Calculated properties

When a Sb atom (in C4H10O2Sb; bonded to 2 O, and to O of the surface) of the adsorbed product of the step O-H* + Sb(OEt)3 → O-Sb(OEt)2* + EtOH on α-cristobalite SiO2(101) surface with 4.9 single silanol groups per nm² (coverage 0.61 per nm²) is calculated with r2SCAN ΔSCF on r2SCAN+rVV10 geometries (remark: not checked against measurements; the product may have lower forms), the initial-state part of the Sb 3d5/2 shift (relative to Sb bonded to 3 O in gaseous Sb(OEt)3) is 0.78 eV.